{"formula": "Cu4 Mg3 Zr1", "sg": "R-3m", "case": "neutral point defect Zr_Mg (14-fold site), supercell size: 32 atoms, reference: pure elements", "xc": "mBEEF", "remark": "doubtful: it includes the strain energy of another functional's geometry", "defect formation enthalpy ΔHf [eV]": 0.2}